| Crystal | System | Functional | Remark | per-atom energy with the bulk metal as zero [eV] | per-atom atomisation energy of the adsorbed cluster into gas-phase atoms, leaving the clean slab [eV] | Dissociation energy into adsorbed 2-atom and 2-atom clusters [eV] |
|---|---|---|---|---|---|---|
| a 4-atom Au cluster on TiN(111), with a full layer of F in the places of the next N | lowest form found, unreacted with the surface | r2SCAN+rVV10 | this method missed its lab check; a larger cell may hold a lower, longer shape; rests on an intact structure that is metastable against reacting with the surface; an idealized termination | 1.92 | 1.90 | 1.63 |